Calculated properties

- delta-molybdenum mononitride [P6$_{3}$mc]: DFT (PBE) density of states N(E) averaged over approximately E$_{F}$ ± 0.4 eV 0.407 states/eV per atom
- W$_{2}$Al [P4$_{2}$/mnm], under biaxial strain of +0.5% in the (110) plane: DFT (PBE) density of states N(E) averaged over approximately E$_{F}$ ± 0.4 eV 0.536 states/eV per atom, strain-induced change in total energy 1.094 meV per atom, mean in-plane normal stress in the tension-positive convention 2.223 GPa
- Fe2NiB3 [Cmcm], -4.5% biaxial strain in the (001) plane: DFT (PBE) density of states N(E) averaged over approximately E$_{F}$ ± 0.4 eV 0.490 states/eV per atom, spin polarization around the Fermi energy -4.24 %, largest atomic spin magnetic moment 0.343 μ_B, strain-induced change in total energy 43.10 meV per atom, mean in-plane normal stress in the tension-positive convention -20.71 GPa
- Sn$_{2}$GePb$_{5}$ [P3m1]: r2SCAN+rVV10 density of states N(E) averaged over approximately E$_{F}$ ± 0.4 eV 0.246 states/eV per atom
- CoNi$_{3}$Si$_{2}$ [Pmc2$_{1}$], +4.5% shear deformation between [100] and [010]: SCAN density of states N(E) averaged over approximately E$_{F}$ ± 0.4 eV 0.489 states/eV per atom
- V$_{4}$ZnC$_{3}$ [P6$_{3}$/mmc]: DFT (PBE) density of states N(E) averaged over approximately E$_{F}$ ± 0.4 eV 0.534 states/eV per atom
- Co$_{2}$Ni$_{3}$Si$_{10}$ [I4/mmm]: r2SCAN meta-GGA density of states N(E) averaged over approximately E$_{F}$ ± 0.4 eV 0.157 states/eV per atom
- Ru$_{2}$Cu$_{5}$Al$_{5}$ [R3]: DFT (PBE) density of states N(E) averaged over approximately E$_{F}$ ± 0.4 eV 0.442 states/eV per atom
- W$_{3}$MoGe$_{3}$Si$_{5}$ [Cm]: SCAN density of states N(E) averaged over approximately E$_{F}$ ± 0.4 eV 0.138 states/eV per atom
- Ga$_{2}$AsI [P3m1], with the lattice vectors of Ga$_{2}$PI: rev-vdW-DF2 (remark: doubtful) density of states N(E) averaged over approximately E$_{F}$ ± 0.4 eV 0.212 states/eV per atom
- GaB$_{2}$Sb$_{3}$ [P3m1]: DFT (PBEsol) density of states N(E) averaged over approximately E$_{F}$ ± 0.4 eV 0.161 states/eV per atom
- Pd$_{2}$NiCd [Pmm2], non-spin-polarized: DFT-LDA (remark: doubtful) density of states N(E) averaged over approximately E$_{F}$ ± 0.4 eV 0.954 states/eV per atom
- NbMo3S3Se2Te3 [Pm], +0.75% uniaxial strain along [100]: PBE+D3(BJ) (remark: doubtful) density of states N(E) averaged over approximately E$_{F}$ ± 0.4 eV 0.292 states/eV per atom
- RuNiAl$_{2}$ [Cmmm]: TPSS density of states N(E) averaged over approximately E$_{F}$ ± 0.4 eV 0.268 states/eV per atom
- WZrS$_{3}$Te [P-6m2]: PBE+D3(BJ) density of states N(E) averaged over approximately E$_{F}$ ± 0.4 eV 0.325 states/eV per atom
- Sb4TeSe [P-3m1], on the lattice of Bi4TeSe: DFT (PBE) (remark: doubtful) density of states N(E) averaged over approximately E$_{F}$ ± 0.4 eV 0.472 states/eV per atom
- SnGe$_{4}$Pb [P2$_{1}$]: r2SCAN meta-GGA density of states N(E) averaged over approximately E$_{F}$ ± 0.4 eV 0.073 states/eV per atom
- TiNb$_{7}$N$_{8}$ [Cmmm]: revTPSS density of states N(E) averaged over approximately E$_{F}$ ± 0.4 eV 0.443 states/eV per atom
- IrNi$_{3}$Si$_{8}$ [Cmmm]: r2SCAN meta-GGA density of states N(E) averaged over approximately E$_{F}$ ± 0.4 eV 0.212 states/eV per atom
- Ta$_{2}$Mo$_{2}$SeTe$_{7}$ [Pm], under biaxial strain of +1.5% in the (001) plane: optB88-vdW density of states N(E) averaged over approximately E$_{F}$ ± 0.4 eV 0.472 states/eV per atom
- Ti$_{4}$CoAl$_{7}$ [Imm2], under biaxial strain of -4.5% in the (001) plane, other dimensions fixed: AM05 density of states N(E) averaged over approximately E$_{F}$ ± 0.4 eV 0.532 states/eV per atom, strain-induced change in total energy 62.71 meV per atom, mean in-plane normal stress in the tension-positive convention -16.75 GPa
- Mo₃ReSe₈ [Pmm2]: rVV10 density of states N(E) averaged over approximately E$_{F}$ ± 0.4 eV 0.243 states/eV per atom
- HfZrMo$_{2}$Si$_{2}$ [Pmc2$_{1}$], under biaxial strain of -1.6% in the (001) plane: MS2 density of states N(E) averaged over approximately E$_{F}$ ± 0.4 eV 0.425 states/eV per atom
- V$_{2}$STe$_{2}$ [P-6m2], ferromagnetically ordered: optB86b-vdW density of states N(E) averaged over approximately E$_{F}$ ± 0.4 eV 0.668 states/eV per atom, spin polarization around the Fermi energy -27.45 %, largest atomic spin magnetic moment 1.045 μ_B